First-principles data

Si(001)-(2×1) with SB steps having rebonded edges and H passivation away from the reaction site, reaction SiCl4(g) → SiCl3* + Cl* (dissociative adsorption) at the two atoms of the upper terrace's last dimer (bare Si and bare Si), 4.73 nm² cell / r²SCAN+rVV10 / ZPE contribution to the surface reaction barrier E_a, referenced to the adsorbed reactant: -0.02 eV / zero-point energy correction to the transition-state energy relative to the separated reactants: -0.01 eV / zero-point energy correction to the adsorption energy before reaction: 0.01 eV / ZPE(product) − ZPE(separated reactants): 0.03 eV
amorphous SiO2 surface with an OH density of 4.1 nm⁻², etch step (*O)2SiF2 + HCl(g) + H2O(g) → (*O)SiClF2 + *OH + H2O(g) (HCl breaking the Si-O back bond, with H2O as the proton's relay; once the site has reacted with 1 HF), at a site where one Si atom starts bonded to F at 1.57, F at 1.58, O at 1.59, O at 1.61 Å, 1.45 nm² cell / r²SCAN+rVV10 (remark: one patch of a glass that a learned potential made; one site of one small amorphous model; the surface is metastable, as it has a lower form) / zero-point energy contribution to the activation energy from the adsorbed state: 0.06 eV / zero-point energy correction to the transition-state energy, relative to the separated reactants: 0.20 eV / zero-point contribution to E_coads of both molecules before reaction: 0.14 eV / zero-point contribution to the reaction energy with reactants and products both at infinite separation: 0.12 eV